DFT results

DFT-r2SCAN predicts that crystalline InGaZnO4 (R3m) at a substitutional Ta doping level of 3.1×10²¹/cm³ (In-site fraction 25%) (layered Ga/Zn ordering, periodically repeated neutral impurities, r2SCAN lattice of the pure host crystal, spin-orbit coupling not included) (remark: not checked against measurements; its carriers are neither clearly free nor bound) has a mean energy of the lowest majority-spin Ta d level in the conduction band (above the valence band edge) of 3.30 eV, a bottom of the lowest majority-spin Ta d level in the conduction band (above the valence band edge) of 2.41 eV, a top of the lowest majority-spin Ta d level in the conduction band (above the valence band edge) of 3.94 eV, an occupancy of the lowest majority-spin Ta d level in the conduction band of 71 % and a share on Ta of the lowest majority-spin Ta d level in the conduction band of 60 %.